Simulation summary

Formula; Symmetry; Method; Valence-band spin-splitting energy [meV]; Valence-band linear Rashba/Dresselhaus spin-splitting coefficient [eV Å]; Spin-orbit-induced spin splitting in the conduction band [meV]; CB spin-splitting coefficient α [eV Å]
tetragonal Rb7O2Br3; I4/mmm, no. 139; r2SCAN + spin-orbit coupling; 0.00; 0.00; 0.00; 0.00